Mo13C10 (Immm), (001) surface by r2SCAN => WF 4.1 eV
Co8Mn4NbTa3Sb8 (C2) by r2SCAN => shear modulus μ 73 GPa, tensile modulus 188 GPa
La17CmO24Cl6 (P2/m) by r2SCAN => formation energy from the elements -3.5 eV per atom
Co2Ga4O9 (P-3c1) by r2SCAN+U => calculated smallest valence-to-conduction band separation at the same k-point 3.01 eV
TiTm2O5 (Pnma) by r2SCAN => bulk modulus 159 GPa
Co3Ta2Ge (P63/mmc) by r2SCAN => root mean square Fermi velocity 1.56 10⁵ m/s, plasma energy along the a direction 2.20 eV, b-axis plasma frequency 2.20 eV, c-axis plasma energy ħω_p 1.99 eV
PdK2C2 (P-3m1) by r2SCAN => mass per unit volume 2.91 g/cm3, formation energy with respect to competing phases -25 meV/atom, cohesive energy per atom 4.27 eV per atom
Zr3Si2AsSe3 (Pmmn) by r2SCAN => magnetic moment per atom 0.0 μ_B/atom
Cd4Te3Se (P-43m) by r2SCAN+rVV10 => elongation of the Wulff polyhedron 1, flatness of the crystal's equilibrium form 1, relative area of the most exposed facet family in the Wulff construction 93 %, area-weighted mean surface energy from the Wulff construction 0.39 J m⁻², formation energy at a particle size of 5 nm -0.454 eV per atom, equilibrium morphology sphericity 0.92
α-quartz germanium oxide (P3121) by HSE06 => calculated bandgap 5.5 eV [observed: band gap = 6.6 eV (hexagonal, quartz type)]
inverse spinel nickel(II) aluminate (Imma) by r2SCAN+U => mass per unit volume 4.51 g/cm3, formation energy with respect to competing phases 20 meV/atom [observed: NiAl2O4 (Fd-3m): density = 4.45 g/cm³ (293 K)]
Cu2Zn2Ge3I12 (P-1) by r2SCAN+rVV10 => mass per unit volume 5.15 g/cm3, formation energy with respect to competing phases 17 meV/atom, cohesive energy per atom 2.55 eV per atom
Al2CTe (I-42d) by HSE06+D3 => calculated smallest valence-to-conduction band separation at the same k-point 1.32 eV, calculated band gap in the presence of spin-orbit coupling 1.19 eV, mass per unit volume 4.49 g/cm3, formation energy with respect to competing phases 77 meV/atom
MgK4S3 (C2221) by r2SCAN+rVV10 => formation energy from the elements -1.2 eV per atom
Sn2Co5FeMn2 (I4/mmm) by r2SCAN => mass per unit volume 8.04 g/cm3, formation energy with respect to competing phases 65 meV/atom, cohesive energy per atom 4.21 eV per atom, electronic DOS g(EF) 0.33 per eV per atom
Mg3Cs4As2S2 (P2) by HSE06+D3 => formation energy from the elements -1.0 eV per atom
Nb2Sn2O7 (I-42d) by r2SCAN => mean atomic volume 14 Å³ per atom
Zn2NH2F3 (P21) by HSE06 => magnetic moment per atom 0.0 μ_B/atom
Ti2BN (Cm), (40-1) surface by r2SCAN => specific surface energy 2.4 J m⁻²
Ta2TbSmNd4N8 (C2/m), (241) surface by r2SCAN (remark: on (241), N next to Nd, H to N and Nd) => energy barrier for NH3 dissociation from the molecularly adsorbed state (r²SCAN) 0.43 eV
Ba6Mo5O24As (P-1) by r2SCAN+U => mass per unit volume 4.87 g/cm3, formation energy with respect to competing phases 33 meV/atom
VBiSr2O6 (Cmc21) by r2SCAN => mass per unit volume 5.33 g/cm3, formation energy with respect to competing phases -1 meV/atom, cohesive energy per atom 5.44 eV per atom
Ni8OSe15 (P1) by r2SCAN => shear modulus μ 46 GPa, tensile modulus 115 GPa
YFe4Ge2 (P42/mnm) by r2SCAN => formation energy from the elements -0.3 eV per atom